Calculated properties

a learned potential, harmonic, on a structure that the potential relaxed and DFT didn't run on LiMnGeF7 (P2) finished: lowest Γ-point optical phonon frequency from a machine-learned potential (negative if imaginary) = 32 cm^-1, highest zone-centre mode wavenumber from an ML force field neglecting LO/TO splitting = 698 cm^-1, MLIP-predicted frequency of the softest cell-doubling mode (negative for an unstable mode) = 15 cm^-1, imaginary soft-mode frequency from an ML potential (most negative value, 0 if none) = 0 cm^-1, highest phonon frequency from a machine-learned interatomic potential = 705 cm^-1, average vibrational frequency calculated with a machine-learned force field = 317 cm^-1
DFT (PBE) run on LiCrGe (F-43m) finished: net magnetic moment μ = 1.00 Bohr magnetons per atom